* tetragonal CaNiP2 [No. 119]: DFT (r2SCAN) interband contribution to ε_2 at 0.5 eV 24, interband contribution to ε_2 at 0.75 eV 34, interband contribution to ε_2 at 1 eV 14, interband contribution to ε_2 at 1.25 eV 11, interband contribution to ε_2 at 1.5 eV 11, interband contribution to ε_2 at 2 eV 6.4
* tetragonal Ca5Rh2Sn [No. 140]: DFT (r2SCAN) interband contribution to ε_2 at 0.5 eV 20, interband contribution to ε_2 at 0.75 eV 19, interband contribution to ε_2 at 1 eV 29, interband contribution to ε_2 at 1.25 eV 27, interband contribution to ε_2 at 1.5 eV 20, interband contribution to ε_2 at 2 eV 16
* MnCoRuZn [F-43m]: DFT (r2SCAN) interband contribution to ε_2 at 3 eV 23, interband contribution to ε_2 at 5 eV 7.7
* tetragonal SrPt3Ga4 [No. 123]: DFT (r2SCAN) interband contribution to ε_2 at 3 eV 8.1, interband contribution to ε_2 at 5 eV 6.3
* Y2Ga9Al [P4/mmm]: DFT (r2SCAN) interband contribution to ε_2 at 3 eV 12, interband contribution to ε_2 at 5 eV 4.5
* trigonal Sr3ScTi2O9 [No. 164]: DFT (r2SCAN) interband contribution to ε_2 at 3 eV 0.08, interband contribution to ε_2 at 5 eV 5.3
* hexagonal YZr3 [No. 194]: DFT (r2SCAN) interband contribution to ε_2 at 0.5 eV 68, interband contribution to ε_2 at 0.75 eV 54, interband contribution to ε_2 at 1 eV 45, interband contribution to ε_2 at 1.25 eV 35, interband contribution to ε_2 at 1.5 eV 32, interband contribution to ε_2 at 2 eV 26
* monoclinic AgPdTe4 [No. 10]: r2SCAN+rVV10 interband contribution to ε_2 at 3 eV 6.2, interband contribution to ε_2 at 5 eV 4.0
* cubic LaHg2Cd [No. 225]: DFT (r2SCAN) interband contribution to ε_2 at 3 eV 13, interband contribution to ε_2 at 5 eV 4.7
* rhombohedral Pd6Te [No. 166]: DFT (r2SCAN) interband contribution to ε_2 at 3 eV 9.8, interband contribution to ε_2 at 5 eV 5.5
* BaGaSbF [P4/nmm]: r2SCAN+rVV10 interband contribution to ε_2 at 0.5 eV 0.38, interband contribution to ε_2 at 0.75 eV 0.23, interband contribution to ε_2 at 1 eV 0.16, interband contribution to ε_2 at 1.25 eV 0.22, interband contribution to ε_2 at 1.5 eV 1.9, interband contribution to ε_2 at 2 eV 10
* LiLaTl2 [Fm-3m]: DFT (r2SCAN) interband contribution to ε_2 at 0.5 eV 64, interband contribution to ε_2 at 0.75 eV 51, interband contribution to ε_2 at 1 eV 30, interband contribution to ε_2 at 1.25 eV 23, interband contribution to ε_2 at 1.5 eV 25, interband contribution to ε_2 at 2 eV 15